{"formula": "fully H-covered Si(111) surface (one terminal H per first-layer Si)", "case": "band of the rock of CH2 bonded to C and N (mixed with the rock of CH3 bonded to C; 3 modes per cell) at the reacting site after the step Si-H* + Hf(NEtMe)4 → Si-Hf(NEtMe)3* + HNEtMe, cell area 1.2 nm²", "xc": "rev-vdW-DF2", "remark": "the product may have lower forms", "harmonic wavenumber (intensity-weighted mean) [cm-1]": 770}